formula, system, theory, remark, mean energy of the majority-spin Ge s level in the conduction band (above the valence band edge) [eV], bottom of the majority-spin Ge s level in the conduction band (above the valence band edge) [eV], top of the majority-spin Ge s level in the conduction band (above the valence band edge) [eV], filling of the majority-spin Ge s level in the conduction band [%], share on Ge of the majority-spin Ge s level in the conduction band [%]
heavily doped AlP (F-43m) with 3.12% substitution of Al by Ge ([Ge] = 7.6×10²⁰ cm⁻³), "neutral dopants in a periodic supercell, undoped r2SCAN lattice parameters, without SOC", HSE06 on r2SCAN geometries, not checked against measurements; its carriers are neither clearly free nor bound, 2.39, 2.39, 2.39, 99, 29